Computed values

Al1 B6 Mg2 (space group P6/mmm) was studied in r2SCAN, where its volume equals 9.1 Å3/atom.
Experimentally, H2MoO4 (white, P-1) has a formation enthalpy of -250 kcal/mol (298 K). MoO3·H2O (space group P21) was studied in r2SCAN+rVV10, where its formation energy per atom equals -1.66 eV atom⁻¹.
Within r2SCAN, from the optical spectrum, Hg1 Pb1 Sr1 (space group P63/mmc) is found to have an intraband plasma energy ħω_p of 2.06 eV.
Within G0W0@r2SCAN (with r2SCAN's spin-orbit coupling added), ordered Na0.5Li0.5TeO3 (space group R3) is found to have a calculated G0W0+SOC direct band gap of 3.39 eV and a calculated direct QP gap minus fundamental QP gap (G_0W_0, SOC included) of 0.56 eV.
Within r2SCAN, zinc cyanamide (ZnCN2) (space group I-42d) is found to have a formation energy per atom of -0.15 eV atom⁻¹.
LiCuPtO2 (space group Cmcm) was studied in r2SCAN, where its volume equals 10.2 Å3/atom.
Sn3Se2S4 (space group P-3m1) was studied in r2SCAN, where its formation energy per atom equals -0.46 eV atom⁻¹.
Within r2SCAN, Al5 Pt3 Si1 (space group P3m1) is found to have a width of the energy window where the principal components of Re ε differ in sign of 0.00 eV, a C* of 39, a lightness L* of 91, a redness (a*) of -8, a colour coordinate b* of 39 and a minimum plasma energy over polarizations of 5.29 eV.